Computed values

With DD-r2SCANH, we obtain for the point defect In_Cu in chalcopyrite CuAlSe₂ (10% In doping) a calculated widest gap near the Fermi level of 1.629 eV and a calculated gap between filled and empty levels of 1.629 eV. Experimentally, undoped CuAlSe2 (chalcopyrite, I-42d) has a band gap of 2.65 eV (110 K, direct). Calculations on the (110) surface of TiPdNiAl (F4̄3m) (6.4 Å slab) with DFT-HSE06 yield a work function of 4.22 eV. Calculations on a (100)-oriented film of Zr₂Sn (approximately 8 Å thick, with Pb on the outermost Sn sites) with DFT-PBEsol yield a mean distance to the nearest neighbour of 2.925 Å, a height between the outermost atoms of 6.687 Å and a distance from a replaced site to the nearest atom of the rest of the film of 3.011 Å. With r2SCAN+SOC, we obtain for the (10-10) surface of TiIr3 (P63/mmc) (9.5 Å film) (remark: doubtful) a density of states within about 0.2 eV of the Fermi level of 0.873 states/eV per atom.